We ran HISS on Hf on the Ti site in Ti$_{2}$InS (R$\bar{3}$m, No. 166) (substituted fraction x = 1/14) and found that its DOS within ~0.4 eV of E$_{F}$ is 0.551 states/eV per atom.
We ran DFT (PBEsol) on YNi$_{4}$ZnSn$_{2}$ (R$\bar{3}$m, No. 166) and found that its lowest ω$_{opt}$(Γ) (< 0 if imaginary) is 71.52 cm^-1.
We ran r2SCAN+rVV10 on Ti$_{4}$NbN$_{4}$(100) (I4/m, No. 87) (slab thickness = 6.7 Å) and found that its DOS within ~0.2 eV of E$_{F}$ is 0.607 states/eV per atom.
When Mo on the Sb site (site 2 of 2) in La$_{8}$Sb$_{5}$Te (I$\bar{4}$, No. 82) (substituted fraction x = 1/10) is calculated with SevenNet-l3i5 (machine-learned potential), the substitution energy is 4.29 eV.